Simulation summary

I* on Ru(0001) with 2.9 pre-adsorbed PF3* per nm², 1.02 nm² cell | rev-vdW-DF2 (remark: this method missed its lab check on clean surfaces) | adsorption energy (negative if bound): -3.70 eV | change in adsorption energy from the clean surface (positive if weaker): 0.00 eV
CO2 on the hydroxylated (001) facet of monoclinic-phase HfO2 bearing 7.6 bridging OH nm⁻², coverage 0.95 per nm², intact | RPBE-D3//r2SCAN+rVV10 (remark: not checked against measurements; a bond of the surface opens) | adsorption energy (negative if bound): -0.06 eV